DFT-PBEsol gives the FeSi-type ReSi(201) surface a workfunction of 4.85 eV.
r2SCAN+rVV10 gives an interstitial S atom in MgHgZn2Se4 (I-42m, tetragonal) a binding energy (BE) of one additional S atom of -1.07 eV, a lattice volume expansion due to a single sulfur interstitial of 18.5 Å^3 and a net cell magnetic moment change ΔM for one added S atom of 0.00 Bohr magnetons.
r2SCAN+rVV10 predicts that the Hf3ZrN(100) surface (Cm, monoclinic) has an E_surf of 2.39 J m⁻².
DFT (r2SCAN) predicts that Zn2InGaO5 (P63/mmc) has an electronic contribution to the dielectric constant from r2SCAN of 4.08.